Simulation summary

The Mössbauer signal from 121Sb nuclei in filled skutterudite BaOs4Sb12 was studied in r2SCAN, where its Sb isomer shift δ (vs. InSb) equals -0.01 mm/s, its Sb Mössbauer quadrupole coupling constant e²qQ equals 8.66 mm/s, its principal EFG component V_zz at the Sb site equals -19.7 ×10²¹ V/m² and its EFG asymmetry (Sb) equals 0.48.

Within r2SCAN, the Mössbauer signal from 121Sb nuclei in Zr5RuSb2 [I4/mcm] is found to have a Sb isomer shift δ (vs. InSb) of 2.03 mm/s, a Sb Mössbauer quadrupole coupling constant e²qQ of -6.47 mm/s, a principal EFG component V_zz at the Sb site of 14.7 ×10²¹ V/m² and an EFG asymmetry (Sb) of 0.81.

Within r2SCAN, the Mössbauer signal from 121Sb nuclei in Pd12Au3Sb [P4/mmm] is found to have a Sb isomer shift δ (vs. InSb) of 1.23 mm/s, a Sb Mössbauer quadrupole coupling constant e²qQ of 1.64 mm/s, a principal EFG component V_zz at the Sb site of -3.74 ×10²¹ V/m² and an EFG asymmetry (Sb) of 0.00.

Within r2SCAN+rVV10, the Mössbauer signal from 121Sb nuclei in NaSn2SbBr8 [P2/m] is found to have a Sb isomer shift δ (vs. InSb) of -9.47 mm/s, a Sb Mössbauer quadrupole coupling constant e²qQ of -1.21 mm/s, a principal EFG component V_zz at the Sb site of 2.76 ×10²¹ V/m² and an EFG asymmetry (Sb) of 0.59.